Formula, System, Theory, Remark, Gibbs energy barrier at 25 °C (largest rise from the reactants or any minimum reached first) [kJ/mol], "Log10 of the Eyring rate per bond in s⁻¹ (25 °C, 1 mol/L of etchant)"
the aqueous oxidation of the Si-Si bond of SiH(OH)-SiH2 in the ring SiH(OH)(SiH2)3 (a cluster model of amorphous silicon) by HO2⁻, "3 further explicit waters, etchant at 1 mol/L, multistep oxidation", LC-ωPBE-D3(BJ)/SMD//B3LYP-D4, this method missed its lab check, 26.3, 8.2